Calculated properties

## ordered InP0.75As0.25 [#215]
r²SCAN results
volume: 26 Å^3/atom